## FeMn2Pt [P4/mmm]
r2SCAN results
remark: the magnetic order is undecided
maximum on-site magnetic moment: 3.91 Bohr magnetons
J_s: 0.43 T
absolute DOS spin polarization at E_F: 79 %
min(E_non-FM) − E_FM: -124 meV per magnetic atom

## CrIr2 [Cmcm]
r2SCAN results
maximum on-site magnetic moment: 2.16 Bohr magnetons
J_s: 0.00 T
absolute DOS spin polarization at E_F: 0.00 %
min(E_non-FM) − E_FM: -199.4 meV per magnetic atom

## IO6RuSr2 [R-3]
r2SCAN results
remark: the magnetic order is undecided
maximum on-site magnetic moment: 1.43 Bohr magnetons
J_s: 0.07 T
min(E_non-FM) − E_FM: -96 meV per magnetic atom

## La2N2S2Si [C222_1]
r2SCAN+rVV10 results
remark: the magnetic order is undecided
maximum on-site magnetic moment: 0.09 Bohr magnetons
J_s: 0.02 T
absolute DOS spin polarization at E_F: 38 %